First-principles data

| Crystal | Theory | Remark | Binding energy of the free neutral atom to the sheet (positive if bound) [eV] |
|---|---|---|---|
| interstitial H inside the layer in free-standing monolayer 2H-MoSe2 | rev-vdW-DF2 | not checked against measurements | 1.15 |
| single Ti atom adsorbed on a suspended 2H-WTe2 monolayer | r2SCAN+rVV10 | the same atoms are lower as another defect; not checked against measurements | 2.61 |
| an adatom of Hf on free-standing monolayer 2H-WS2 | HSE06 | the same atoms are lower as another defect; not checked against measurements | 1.43 |
| O adatom on free-standing monolayer WSi2N4 | r2SCAN+rVV10 | not checked against measurements | 2.37 |
| single-atom Pd adsorbate on free-standing penta-PdS2 monolayer | HSE06 | not checked against measurements | 1.60 |
| free-standing 2H-MoS2 monolayer with an Fe interstitial inside the layer | HSE06 | the same atoms are lower as another defect; not checked against measurements | -2.36 |
| single Bi atom adsorbed on a suspended 2H-MoTe2 monolayer | HSE06 | lacks dispersion, which matters here; not checked against measurements | 0.11 |
| an adatom of H on free-standing monolayer GeSe (puckered) | r2SCAN+rVV10 | not checked against measurements | 1.33 |
| Pd_ad on free-standing ML h-BN | HSE06 | not checked against measurements | 0.65 |
| adatom of S on the Se face of free-standing Janus 2H-MoSSe monolayer | HSE06 | not checked against measurements | 1.43 |
| extra Cl atom at an interstitial site inside free-standing monolayer BiOCl | r2SCAN+rVV10 | the same atoms are lower as another defect; not checked against measurements | -3.53 |
| N interstitial within a freestanding 1T-SnSe2 monolayer | rev-vdW-DF2 | the same atoms are lower as another defect; not checked against measurements | 3.09 |
| freestanding 1T-SnS2 monolayer with one Li adatom | HSE06 | depends on the cell's size; not checked against measurements | 2.57 |
| freestanding 1T-PtSe2 monolayer with one H adatom | r2SCAN+rVV10 | not checked against measurements | 1.41 |
| an adatom of Ga on free-standing monolayer GaS | HSE06 | not checked against measurements | 0.55 |
| an adatom of H on free-standing monolayer WSe2 (2H) under 4% biaxial tension | r2SCAN+rVV10 | depends on the cell's size; the same atoms are lower as another defect; not checked against measurements | 0.68 |